Calculated properties

When GeSiO$_{4}$ in #4 (+1% biaxial strain in the (001) plane) is calculated with LDA, the volume is 14.1 Å³ per atom.
When BaSnN$_{3}$ in #221 (at 6 GPa) is calculated with LDA, the volume is 14.1 Å³ per atom.
We ran PBE+D3(BJ) on Tl$_{4}$Ga$_{4}$S$_{3}$Se$_{5}$ in #156 (+2% biaxial strain in the (0001) plane) and found that its volume is 26.9 Å³ per atom.
When Pt2SSe3 in P21/m is calculated with GFN1-xTB (tight binding) (remark: doubtful: it relaxed to a cell whose proportions differ from the given one's by over 8%), the volume is 19.2 Å³ per atom.